Simulation summary

α-cristobalite SiO₂(101) slab with 4.9 single Si–OH groups per square nanometer of surface, reaction O-H* + W(NtBu)2(NMe2)2 → O-W(NtBu)(NHtBu)(NMe2)2* (addition across a double bond), 1.63 nm² supercell; r²SCAN+rVV10 (remark: not checked against measurements); reactant adsorption energy (negative if bound): -1.17 eV; product energy relative to the isolated reactants: -1.57 eV; ΔE from the isolated reactants to the product at the lowest-energy site found: -1.77 eV
Si(111) terminated with one Cl per outermost Si atom, etch step Br2(g) → 2 Br (near the surface, with no covalent bond to it), with none of the surface's bonds parted (the first reaction of Br2 near the Si-Si back bond of (*Si)3SiCl), 1.15 nm² surface cell; rev-vdW-DF2//r²SCAN+rVV10 (remark: not checked against measurements); adsorption energy before reaction (negative if bound): -0.18 eV
Ge(111) with a single hydrogen atom chemisorbed on each first-layer germanium atom, etch step (*Ge)SiH2(OH) + HF(g) → *GeH + SiH2F(OH)(g) (HF breaking the last Si-Ge back bond), 1.25 nm² surface cell; r²SCAN+rVV10 (remark: not checked against measurements); reactant adsorption energy (negative if bound): -0.43 eV; relative energy of the separated products (separated reactants = 0): -1.13 eV; reaction energy from separated reactants to adsorbed products: -1.30 eV; desorption energy E_des of the volatile product: 0.17 eV
adsorbate-free bixbyite In₂O₃(111), etch step CF3I(g) → CF3 (on 1 O) + I (on 3 In) (CF3I breaking its C-I bond), 1.78 nm² surface cell; r²SCAN+rVV10 (remark: not checked against measurements); reactant adsorption energy (negative if bound): -0.86 eV; ΔE (separated reactants → product): -3.71 eV
clean InAs(001)-β2(2×4), reaction Zn(CH3)2(g) → ZnCH3* + CH3* (dissociative adsorption; ZnCH3 goes to the As atom and CH3 to the In atom) at a threefold atom at the trench's edge and the dimer atom that it bears (bare In and bare As), 2.96 nm² surface cell; HSE06-D3(BJ)//r²SCAN+rVV10 (remark: not checked against measurements); adsorption energy before reaction (negative if bound): -0.96 eV; reaction energy ΔE, separated reactants → product: -1.17 eV
AlN(101̄0) with Al-NH₂ and N-H surface groups, one on each top Al and N atom, reaction N-AlMe(OiPr)* + N2H4 → N-Al(OiPr)(NHNH2)* + CH4 (co-reactant's ligand exchange; following N-H* + AlMe2(OiPr) → N-AlMe(OiPr)* + CH4; the grafted Al is bonded to one N and one NH2 of the surface), 0.93 nm² surface cell; ωB97M-V//r²SCAN+rVV10 (remark: not checked against measurements); adsorption energy before reaction (negative if bound): -0.56 eV; reaction energy after desorption of the gaseous product, relative to the separated reactants: -0.42 eV; energy of reaction from isolated reactants to isolated products, at the best site identified: -1.09 eV; reaction energy from separated reactants to adsorbed products, before desorption: -0.68 eV; desorption energy of the gas-phase product: 0.26 eV
β-Si₃N₄(0001) with respective NH₂ and NH surface densities of 6.0 and 6.0 nm⁻², reaction N-H* + In(NMe2)3 → N-In(NMe2)2* + HNMe2 (first ligand exchange), 1.50 nm² supercell; HSE06-D3(BJ)//r²SCAN+rVV10 (remark: not checked against measurements); reactant adsorption energy (negative if bound): -1.53 eV; ΔE from infinitely separated reactants to infinitely separated products: -1.33 eV; energy of reaction ΔE_r at the most favourable site studied (reactants and products both separated): -1.62 eV; reaction energy from isolated reactants to adsorbed products (before desorption): -1.86 eV; E_des of the gas-phase product: 0.53 eV
hydroxylated α-Al2O3(0001), with 15.3 bridging OH per nm², reaction O-H* + SbCl3 → O-SbCl2* + HCl (first ligand exchange), 1.37 nm² cell; r²SCAN+rVV10 (remark: not checked against measurements); adsorption energy before reaction (negative if bound): -0.96 eV; reaction energy after desorption of the gaseous product, relative to the separated reactants: -0.18 eV; energy of reaction from isolated reactants to isolated products, at the best site identified: -0.45 eV; reaction energy from separated reactants to adsorbed products, before desorption: -0.61 eV; desorption energy of the gas-phase product: 0.42 eV